Crystal & Space group & Method & Mean electron effective mass [electron masses] \\
\hline
rocksalt magnesium sulphide & No. 225 & GLLB-SC & 0.39 \\